Computed values

When Tl2PdI2Cl2 (Pmm2) is calculated with r2SCAN+rVV10, the formation energy per atom is -0.75 eV per atom.
We ran r2SCAN on Gd2MoO9Ra3 (P-3m1, trigonal) and found that its formation energy per atom is -3.07 eV per atom.
We ran r2SCAN on Cd3Ho (Cmcm, orthorhombic) and found that its formation energy per atom is -0.32 eV per atom.
When Mo2Ir3Zn (P4/mmm) is calculated with r2SCAN, the formation energy per atom is -0.32 eV per atom.
We ran r2SCAN+rVV10 on Br8RbTl2U (P2/m, monoclinic) and found that its formation energy per atom is -1.33 eV per atom.
We ran r2SCAN on Cu5Ga6 (Immm, orthorhombic) and found that its formation energy per atom is 0.00 eV per atom.
When In2MgSrZn (I4mm, tetragonal) is calculated with r2SCAN, the formation energy per atom is -0.32 eV per atom.
When BiMnIn2S6 (P-1) is calculated with r2SCAN, the formation energy per atom is -0.64 eV per atom.
When CuPt2Si2Sr (P-3m1, trigonal) is calculated with r2SCAN, the formation energy per atom is -0.79 eV per atom.
We ran r2SCAN+rVV10 on In2AlF5 (C2/c) and found that its formation energy per atom is -2.86 eV per atom.
When BaCuSb2 (Cmcm, orthorhombic) is calculated with r2SCAN+rVV10, the formation energy per atom is -0.68 eV per atom.
When Cl4CsInMn (P21/m, monoclinic) is calculated with r2SCAN+U+rVV10, the formation energy per atom is -1.62 eV per atom.